formula & symmetry & system & functional & remark & result \\
\hline
HfZrO4 & Pc & Ga on Hf's site next to a vacancy of O, polar orthorhombic phase, Hf and Zr in alternate (001) planes, charge 0, spin 1/2, on the O site with 2 Hf and 1 Zr at a mean 2.11 Å, about C1 symmetry, nucleus: O with 1 Hf at 2.03 Å and 2 Zr at 2.04 to 2.13 Å, 2.75 Å from the atom with the most spin & r2SCAN on HSE06 geometries & this charge is never the stable one; in a test radical the isotropic part was over 25% off the all-electron value & ¹⁷O A_iso -25.3 MHz; electron–nuclear dipolar coupling constant T for ¹⁷O (A∥ = A_iso + 2T) -3.69 MHz \\
HfO2 & Pca2_1 & Y_Hf, charge 0, spin 1/2, about C1 symmetry, nucleus: O with 3 Hf at 2.13 to 2.25 Å and 1 O at 2.34 Å, with the most spin & HSE06 & a lower, rearranged state exists; the defect's images may have set the spin's place; the electron may be partly the host's own & ¹⁷O A_iso -53.6 MHz; electron–nuclear dipolar coupling constant T for ¹⁷O (A∥ = A_iso + 2T) -91.5 MHz; quadrupolar coupling constant χ of oxygen-17 -9.09 MHz; EFG asymmetry parameter η 0.07; Voronoi atomic spin population ρ 0.577 electrons; s-projected spin magnetization within the atom's PAW sphere 0.011 electrons \\
InGaZnO₄ & P2/m, #10 & Tc-for-Ga substitution, Ga and Zn ordered in rows, charge 0, spin 2, about Cs symmetry, nucleus: O with 2 Zn at 1.94 to 1.95 Å, 1 Ga at 2.02 Å and 1 Tc at 2.20 Å, 2.2 Å from the atom with the most spin & PBEsol on HSE06 geometries & - & ¹⁷O A_iso -23.6 MHz; electron–nuclear dipolar coupling constant T for ¹⁷O (A∥ = A_iso + 2T) -2.22 MHz; quadrupolar coupling constant χ of oxygen-17 0.68 MHz; Voronoi atomic spin population ρ 0.164 electrons \\
α-quartz GeO2 & - & (P_Ge–Y_Ge) defect complex, charge +1, spin 1/2, about C1 symmetry, nucleus: O with 1 Ge at 1.71 Å and 1 Y at 2.06 Å, 2.87 Å from the atom with the most spin & PBEsol on HSE06 geometries & a lower, rearranged state exists & ¹⁷O A_iso -9.56 MHz; electron–nuclear dipolar coupling constant T for ¹⁷O (A∥ = A_iso + 2T) -23.1 MHz; quadrupolar coupling constant χ of oxygen-17 -4.73 MHz; Voronoi atomic spin population ρ 0.152 electrons \\
rutile O2Ti & - & Ru_Ti, charge +3, spin 1/2, about Cs symmetry, nucleus: O with 1 Ru at 1.74 Å and 2 Ti at 2.19 to 2.20 Å, 1.74 Å from the atom with the most spin & DD-PBE0 on HSE06 geometries & - & ¹⁷O A_iso -0.28 MHz; electron–nuclear dipolar coupling constant T for ¹⁷O (A∥ = A_iso + 2T) 0.23 MHz; quadrupolar coupling constant χ of oxygen-17 -2.71 MHz; Voronoi atomic spin population ρ -0.009 electrons \\
sapphire (Al2O3) & - & (La_Al–Zr_Al) defect complex, charge 0, spin 1/2, about C3 symmetry, nucleus: O with 2 Al at 1.83 Å, 1 Zr at 2.13 Å and 1 La at 2.48 Å, 2.13 Å from the atom with the most spin, mean of 3 alike & PBEsol on HSE06 geometries & - & ¹⁷O A_iso 0.54 MHz; electron–nuclear dipolar coupling constant T for ¹⁷O (A∥ = A_iso + 2T) -3.32 MHz; quadrupolar coupling constant χ of oxygen-17 -3.38 MHz; Voronoi atomic spin population ρ 0.045 electrons \\
N2OSi2 & Cmc2_1 & (B_Si–O_N) defect complex, charge +1, spin 1/2, about C1 symmetry, nucleus: O with 1 B at 1.35 Å and 1 Si at 1.66 Å, 2.47 Å from the atom with the most spin & DD-PBE0 on HSE06 geometries & - & ¹⁷O A_iso -8.81 MHz; electron–nuclear dipolar coupling constant T for ¹⁷O (A∥ = A_iso + 2T) -5.80 MHz; quadrupolar coupling constant χ of oxygen-17 -6.17 MHz; Voronoi atomic spin population ρ 0.030 electrons \\
HfSiO4 & I41/amd & B on Si's site next to interstitial H, charge -1, spin 1/2, about C1 symmetry, nucleus: O with 1 Si at 1.65 Å and 2 Hf at 2.08 to 2.26 Å, 2.81 Å from the atom with the most spin & DD-PBE0 on HSE06 geometries & this charge is never the stable one & ¹⁷O A_iso -46.1 MHz; electron–nuclear dipolar coupling constant T for ¹⁷O (A∥ = A_iso + 2T) -7.25 MHz; quadrupolar coupling constant χ of oxygen-17 3.04 MHz; Voronoi atomic spin population ρ 0.054 electrons \\
α-quartz O2Si & - & (Ga_Si–S_O) defect complex, charge 0, spin 1/2, about C1 symmetry, nucleus: O with 2 Si at 1.61 to 1.62 Å, 3.07 Å from the atom with the most spin & DD-PBE0 on HSE06 geometries & - & ¹⁷O A_iso -3.76 MHz; electron–nuclear dipolar coupling constant T for ¹⁷O (A∥ = A_iso + 2T) -1.37 MHz; quadrupolar coupling constant χ of oxygen-17 -5.63 MHz; Voronoi atomic spin population ρ 0.008 electrons \\
MgO & - & (N_O–V_Mg) defect complex, charge -1, spin 1, about C2v symmetry, nucleus: O with 5 Mg at 1.99 to 2.06 Å, 3.05 Å from the atom with the most spin, mean of 4 alike & HSE06 & - & ¹⁷O A_iso -2.45 MHz; electron–nuclear dipolar coupling constant T for ¹⁷O (A∥ = A_iso + 2T) -2.34 MHz; quadrupolar coupling constant χ of oxygen-17 1.22 MHz; EFG asymmetry parameter η 0.28; Voronoi atomic spin population ρ 0.024 electrons; s-projected spin magnetization within the atom's PAW sphere 0.001 electrons \\
monoclinic O2Zr & P2_1/c & Tc_Zr, charge +1, spin 1, about C1 symmetry, nucleus: O with 1 Tc at 1.97 Å and 2 Zr at 2.13 to 2.17 Å, 1.97 Å from the atom with the most spin & HSE06 & - & ¹⁷O A_iso -2.11 MHz; electron–nuclear dipolar coupling constant T for ¹⁷O (A∥ = A_iso + 2T) -6.35 MHz; quadrupolar coupling constant χ of oxygen-17 -5.08 MHz; EFG asymmetry parameter η 0.10; Voronoi atomic spin population ρ 0.109 electrons; s-projected spin magnetization within the atom's PAW sphere 0.001 electrons \\
β-Ga2O3 & C2/m & (Al_Ga–Mg_Ga) defect complex, charge 0, spin 1/2, on the Ga site with 6 O at a mean 2.00 Å and the Ga site with 6 O at a mean 2.00 Å, about C1 symmetry, nucleus: O with 2 Ga at 1.86 Å and 1 Al at 1.88 Å, 2.65 Å from the atom with the most spin & PBEsol on HSE06 geometries & - & ¹⁷O A_iso -6.93 MHz; electron–nuclear dipolar coupling constant T for ¹⁷O (A∥ = A_iso + 2T) -13.1 MHz; quadrupolar coupling constant χ of oxygen-17 4.98 MHz; Voronoi atomic spin population ρ 0.082 electrons \\
rutile O2Sn & - & (Al_Sn–F_O) defect complex, charge +1, spin 1/2, about Cs symmetry, nucleus: O with 1 Al at 2.04 Å and 2 Sn at 2.24 Å, with the most spin & HSE06 & - & ¹⁷O A_iso -54.3 MHz; electron–nuclear dipolar coupling constant T for ¹⁷O (A∥ = A_iso + 2T) -129 MHz; quadrupolar coupling constant χ of oxygen-17 -12.8 MHz; EFG asymmetry parameter η 0.12; Voronoi atomic spin population ρ 0.872 electrons; s-projected spin magnetization within the atom's PAW sphere 0.013 electrons \\
c-In2O3 & - & Se_O, charge +1, spin 1/2, about C1 symmetry, nucleus: O with 4 In at 2.22 to 2.49 Å and 1 Se at 2.36 Å, 2.36 Å from the atom with the most spin & DD-PBE0 on HSE06 geometries & this charge is never the stable one & ¹⁷O A_iso -112 MHz; electron–nuclear dipolar coupling constant T for ¹⁷O (A∥ = A_iso + 2T) -57.3 MHz; quadrupolar coupling constant χ of oxygen-17 -4.86 MHz; Voronoi atomic spin population ρ 0.353 electrons \\
A-type La2O3 & - & (Ge_La–V_O) defect complex, charge 0, spin 1/2, on the O site with 4 La at a mean 2.39 Å, about Cs symmetry, nucleus: O with 1 Ge at 1.91 Å and 3 La at 2.49 to 2.64 Å, 1.91 Å from the atom with the most spin, mean of 2 alike & r2SCAN on HSE06 geometries & this charge is never the stable one; in a test radical the isotropic part was over 25% off the all-electron value & ¹⁷O A_iso -9.87 MHz; electron–nuclear dipolar coupling constant T for ¹⁷O (A∥ = A_iso + 2T) -8.01 MHz \\
AlN & - & (Hf_Al–O_N) defect complex, charge -1, spin 1/2, about Cs symmetry, nucleus: O with 3 Al at 1.78 to 1.94 Å and 1 Hf at 2.08 Å, part of the defect, 2.08 Å from the atom with the most spin & HSE06 & - & ¹⁷O A_iso 3.96 MHz; electron–nuclear dipolar coupling constant T for ¹⁷O (A∥ = A_iso + 2T) -3.42 MHz; quadrupolar coupling constant χ of oxygen-17 2.63 MHz; EFG asymmetry parameter η 0.79; Voronoi atomic spin population ρ 0.021 electrons; site-projected net spin of p character (PAW sphere) 0.007 electrons \\